Computed values

[GGA-PBEsol] NaCrSe2 (space group R-3m, No. 166), +3% [0001]/[1-100] shear strain: lowest optical phonon at the zone centre (negative if imaginary) = 111.3 cm⁻¹
[CHGNet 0.3.0 (machine-learned potential)] Zn4Se3S (space group Pm-3m): lowest optical phonon at the zone centre (negative if imaginary) = -104.9 cm⁻¹
[MACE-MPA-0 (machine-learned potential)] TiV2TaO8 (space group Pm): lowest optical phonon at the zone centre (negative if imaginary) = 23.15 cm⁻¹
[SevenNet-l3i5 (machine-learned potential)] NbReP (space group Pnma, No. 62): lowest optical phonon at the zone centre (negative if imaginary) = 78.40 cm⁻¹
[PBEsol+D3(BJ)] dibismuth tritelluride, isolated sheet: lowest optical phonon at the zone centre (negative if imaginary) = 40.70 cm⁻¹
[GGA-PBE] TiSiC2 (space group P3m1, No. 156), uniaxial strain ε = -3% along [0001]: lowest optical phonon at the zone centre (negative if imaginary) = 108.7 cm⁻¹, mean electronic relative permittivity = 12.51, long-wavelength refractive index (mean over directions) = 3.537
[GFN1-xTB (tight binding)] In6P5As (space group C222, No. 21), -0.8% (001) biaxial strain: lowest optical phonon at the zone centre (negative if imaginary) = 42.78 cm⁻¹
[PBEsol+U] antiperovskite Ti3AlN, under 1.5 GPa pressure: lowest optical phonon at the zone centre (negative if imaginary) = 170.5 cm⁻¹
[GFN1-xTB (tight binding)] wurtzite InAs (space group P63mc), +1% biaxial strain in the (11-20) plane, other dimensions held: lowest optical phonon at the zone centre (negative if imaginary) = 21.31 cm⁻¹
[GGA-PBEsol] NaBiZr2O6 (space group R3, No. 146), +1% (10-10) biaxial strain: lowest optical phonon at the zone centre (negative if imaginary) = 108.5 cm⁻¹, mean electronic relative permittivity = 5.229, long-wavelength refractive index (mean over directions) = 2.287
[GGA-PBEsol] SnSi4 (space group R3m): lowest optical phonon at the zone centre (negative if imaginary) = 44.97 cm⁻¹
[SevenNet-l3i5 (machine-learned potential)] CaSb2TiS6 (space group R3, No. 146): lowest optical phonon at the zone centre (negative if imaginary) = 52.50 cm⁻¹
[GGA-PBE] NbO2 (space group I41/amd): lowest optical phonon at the zone centre (negative if imaginary) = 167.4 cm⁻¹
[SevenNet-l3i5 (machine-learned potential)] PbTaNb2O6 (space group Amm2, No. 38): lowest optical phonon at the zone centre (negative if imaginary) = -54.27 cm⁻¹
[MACE-MPA-0 (machine-learned potential)] TiRuO4 (space group P2_1/c, No. 14): lowest optical phonon at the zone centre (negative if imaginary) = -109.3 cm⁻¹
[LDA] MgCuPBr (space group P4/mmm): lowest optical phonon at the zone centre (negative if imaginary) = 29.10 cm⁻¹
[r²SCAN] hexagonal vanadium diboride, -1% (0001) biaxial strain: lowest optical phonon at the zone centre (negative if imaginary) = 488.2 cm⁻¹
[PET-OMat-S (machine-learned potential)] W3Hf2Si10 (space group C2/m, No. 12): lowest optical phonon at the zone centre (negative if imaginary) = 73.60 cm⁻¹
[GGA-PBE] hcp Co (space group P63/mmc), -4.5% biaxial strain in the (0001) plane: lowest optical phonon at the zone centre (negative if imaginary) = 148.1 cm⁻¹
[GGA-PBEsol] β-quartz silicon(IV) oxide: lowest optical phonon at the zone centre (negative if imaginary) = -65.16 cm⁻¹
[MEAM (force field)] 9R Li (space group R-3m), +1% uniaxial strain along [0001]: lowest optical phonon at the zone centre (negative if imaginary) = 101.3 cm⁻¹
[PET-OMat-S (machine-learned potential)] Ir2PtNi (space group P3m1, No. 156): lowest optical phonon at the zone centre (negative if imaginary) = 55.24 cm⁻¹
[r²SCAN] alpha-silver orthovanadate, -0.75% (001) biaxial strain: lowest optical phonon at the zone centre (negative if imaginary) = 40.16 cm⁻¹, mean electronic relative permittivity = 5.762, long-wavelength refractive index (mean over directions) = 2.400
[GGA-PBEsol] Zn2SSe (space group P3m1): lowest optical phonon at the zone centre (negative if imaginary) = 30.52 cm⁻¹, mean electronic relative permittivity = 6.707, long-wavelength refractive index (mean over directions) = 2.590
[GGA-PBE] barium aluminum tantalate (space group Fm-3m, No. 225): lowest optical phonon at the zone centre (negative if imaginary) = 133.8 cm⁻¹
[GGA-PBEsol] ordered ZnS0.6Se0.4 (space group R3m, No. 160), under 2 GPa pressure: lowest optical phonon at the zone centre (negative if imaginary) = 39.04 cm⁻¹, mean electronic relative permittivity = 6.544
[MACE-MPA-0 (machine-learned potential)] ordered W0.25Mo0.75Ru (space group P-6m2, No. 187): lowest optical phonon at the zone centre (negative if imaginary) = 42.71 cm⁻¹
[r²SCAN] Y2ScInN4 (space group P2/m, No. 10): lowest optical phonon at the zone centre (negative if imaginary) = 106.7 cm⁻¹
[PET-OMat-S (machine-learned potential)] NiCdIn8 (space group C222, No. 21): lowest optical phonon at the zone centre (negative if imaginary) = 17.84 cm⁻¹
[CHGNet 0.3.0+D3(BJ) (machine-learned potential)] rhombohedral barium metatitanate, -1.6% (10-10) biaxial strain: lowest optical phonon at the zone centre (negative if imaginary) = 98.33 cm⁻¹
[GGA-PBE] cadmium dichloride, isolated sheet: lowest optical phonon at the zone centre (negative if imaginary) = 113.9 cm⁻¹
[GGA-PBE] copper(I) gallium oxide (space group P3m1, No. 156): lowest optical phonon at the zone centre (negative if imaginary) = 58.88 cm⁻¹